First-principles data

At the LDA level, rhombohedral Rh4PbAs (R-3m) shows a DOS near E_F (about ±0.2 eV) of 0.633 states/eV per atom.
According to r²SCAN, FeB-type TiSi (uniaxial [100] strain of -1%) has a DOS near E_F (about ±0.2 eV) of 0.277 states/eV per atom.
At the GGA-PBEsol level, orthorhombic Pd2GaSb (Pmn21) shows a DOS near E_F (about ±0.2 eV) of 0.278 states/eV per atom.
According to PW91, FeIrNi2 (Pmm2) (at 12 GPa) has a DOS near E_F (about ±0.2 eV) of 1.281 states/eV per atom, a spin polarization ratio near the Fermi energy of -9.97 % and a max. atomic spin moment m_s of 2.628 μB.
At the r²SCAN level, Nb4AlSiC2 (Pm) (at 20 GPa) shows a DOS near E_F (about ±0.2 eV) of 0.344 states/eV per atom.
According to GGA-PBE, hcp V (P63/mmc) has a DOS near E_F (about ±0.2 eV) of 1.779 states/eV per atom.
At the rVV10 level, trigonal Ge2Al2Se5 (P-3m1) shows a DOS near E_F (about ±0.2 eV) of 0.030 states/eV per atom.
At the GGA-PBE level, cubic Pb2TiReO6 (Fm-3m) shows a DOS near E_F (about ±0.2 eV) of 0.428 states/eV per atom.
According to GGA-PBEsol, tetragonal Ti2NbC2N (I4mm) (uniaxial [100] strain of -4.5%) has a DOS near E_F (about ±0.2 eV) of 0.325 states/eV per atom, a strain energy per atom of 33.47 meV/atom and a σ (uniaxial, tension positive) of -23.83 GPa.
According to LDA, tetragonal TaWRu6 (P4/mmm) has a DOS near E_F (about ±0.2 eV) of 1.041 states/eV per atom.
At the GGA-PBE level, B2 CuZn (external pressure of 2.5 GPa) shows a DOS near E_F (about ±0.2 eV) of 0.249 states/eV per atom, a Fermi-surface average of v_F of 13.45 10⁵ m/s, a ħω_p (directional average) of 9.641 eV and a ρ × λ (directional average) of 7.169 10⁻¹⁶ Ω m².
According to GGA-PBE, NaLiTe2 (P63/mmc) (+0.75% biaxial strain in the (0001) plane) (remark: doubtful) has a DOS near E_F (about ±0.2 eV) of 0.079 states/eV per atom.